According to DFT (r2SCAN), oxygen vacancy (V_O) in the vicinity of the SiO2/Si(001) interface (1.1 Å into the amorphous SiO2 from interface 1) (remark: one site in one model; shallow levels aren't counted) has a stable charge across the gap of Si of 0.00 e.

According to HISS, an ordinary near-interface O atom in the a-SiO2/β-Ga2O3(-201) system (0.4 Å into the amorphous SiO2 from interface 1, total charge +1, reaction: O-H → H on another O, sought towards the channel's middle) (remark: one path at one site in one model; not checked against measurements) has a reverse barrier of 0.54 eV.

According to LAK on r²SCAN geometries, an O atom (bonded to 3 Ga; 3.54 Å from the defect) at interstitial H (charge -1; as a hydroxyl; nearest metals Zn at 2.3 Å, Ga at 2.4 Å, Ga at 2.5 Å, Zn at 2.6 Å and Ga at 3.3 Å) in amorphous Ga-Zn-O with Ga:Zn = 2:1 (remark: such values missed their lab check; a learned potential made the glass; it may ionize in a larger cell; metals trap two of the electrons) has a quadrupole coupling C_Q of ¹⁷O of 5.24 MHz.

At the r²SCAN ΔSCF on r²SCAN+rVV10 geometries level, an O atom (bonded to Ru, and to Ti of the surface; one of 2 alike) of intact adsorbed RuO4 on TiN(111) with NH adsorbed at 100% of the lattice positions that the next N atoms would occupy (coverage 1.08 per nm²) (remark: not checked against measurements; an idealized termination; a bond of the surface opens) shows a core-level O 1s binding-energy shift (relative to O bonded to Ru in gaseous RuO4, after adding the adsorbate-free surface's work function) of -7.28 eV, an initial-state part of the O 1s shift (relative to O bonded to Ru in gaseous RuO4, after adding the adsorbate-free surface's work function) of -4.48 eV and a final-state (screening) part of the O 1s shift (relative to O bonded to Ru in gaseous RuO4, after adding the adsorbate-free surface's work function) of -2.80 eV.

According to DFT (r2SCAN), an O atom (bonded to 1 In and 2 Zn; 3.54 Å from the defect) at an O vacancy holding one H (charge -1; as H on metal; the missing O was bonded to 3 Ga; nearest metals Ga at 1.7 Å, Ga at 2.0 Å, Ga at 2.2 Å, Ga at 3.0 Å and Zn at 3.3 Å) in amorphous InGaZnO4 (cooled at 3 K/ps) (remark: such values missed their lab check; a learned potential made the glass; metals trap two of the electrons, and in HSE06 such forms are almost never as stable as charge +1) has a quadrupole coupling C_Q of ¹⁷O of 4.22 MHz and a field-gradient asymmetry η of 0.44.

At the LAK ΔSCF on r²SCAN geometries level, an N atom (bonded to 6 Ti at 2.06 to 2.16 Å; 3.0 Å from the defect's centre; 1.1 Å into the electrode from the electrode's outer plane that the polarization points towards) at Cl on O's site (1.5 Å into the orthorhombic Hf0.5Zr0.5O2 from the electrode's outer plane that the polarization points towards) in a stack of TiN(111)–orthorhombic Hf0.5Zr0.5O2–TiN(111) sandwich structure with its oxygen content raised by 5.6 atoms/nm² (remark: atoms' shifts narrowly missed their lab check; one small model of the interface; the oxide has a head-to-head domain wall) shows a core-level N 1s binding-energy shift (relative to the same atom without the defect) of -0.10 eV.

At the DFT (LDA) level, ZrO2:(Zn,W) in the polar Pca2₁ phase, on 6.25% and 6.25% of cation sites respectively (stress-free, one quasi-random Zr28Zn2W2O64 cell, uniform polarization reversal with oxygen crossing the cation planes, through Pbcm) (remark: not checked against measurements) shows a switching barrier of 115.4 meV per formula unit, an energy of the reversed state relative to the start, with the dopants left in place of 2.2 meV per formula unit and a spontaneous polarization (half the charge switched along c) of 68.2 μC/cm².

At the DFT (r2SCAN) level, an O vacancy holding one H in amorphous In-Sb oxide (In:Sb = 5:1) (charge +1, with H bonded to In at 2.00 Å, In at 2.07 Å, and 2.73 Å from the nearest O) (remark: a learned potential made the glass; this method's wavenumbers just missed their lab check) shows a highest harmonic wavenumber of H of 1031 cm-1 and a Bader charge of H of -0.50 e.

According to HISS, interstitial O in amorphous In-Ga-Zn oxide (In:Ga:Zn = 3:1:1) (at a site where it rests at charge 0 as a peroxide ion, with O bonded to Zn at 1.97 Å, Ga at 2.04 Å, and O bonded to In at 2.09 Å, In at 2.19 Å, Fermi level at the conduction band minimum, against ½O2) (remark: a learned potential made the glass; not checked against measurements, and a related check on crystals missed; a single hole may be bound too weakly; one site in one model; includes a lasting rearrangement of the glass) has a formation energy (charge -1) of 0.39 eV.

At the optB88-vdW//rev-vdW-DF2 level, the reaction Ir(hfac)(CO)2(g) + 1/2 SiH4(g) → Ir(s) + 1/2 SiH3OC(CF3)(CHC(CF3)(O))(g) + 1/2 Hhfac(g) + 2 CO(g) (Hhfac: hexafluoroacetylacetone (enol), hfac: hexafluoroacetylacetonate) (remark: this method missed its lab check, putting depositions too far uphill) shows an electronic reaction energy of 1.04 eV, a reaction free energy with each gas at 1 bar (200 °C) of -0.18 eV, a reaction free energy with each gas at 1 bar (300 °C) of -0.42 eV and a reaction free energy with each gas at 1 bar (400 °C) of -0.66 eV.

At the DD-RSH-CAM level, Cl on N's site in Si2ON2 in Cmc21 shows a distance from the Cl atom to its nearest neighbour, Si (charge -3) of 2.53 Å and a displacement of the Cl atom from the lattice site (charge -3) of 2.31 Å.

At the HSE06 on r²SCAN geometries level, an O atom (bonded to 3 Ga at 1.85 to 1.91 Å) in amorphous In-Ga-O with In:Ga = 1:2 (defect-free, quenched sample 7) (remark: such values missed their lab check; a learned potential made the glass) shows a quadrupole coupling C_Q of ¹⁷O of 5.78 MHz.